H2O2 + bare TiN(111) (Ti-terminated) system, coverage 1.08 per nm², reacted: split into 2 × OH (on Ti), 1 O-O bond opened | rev-vdW-DF2 (remark: may include a change of the slab's magnetic state) | shortest O-Ti bond length between adsorbate and surface: 2.12 Å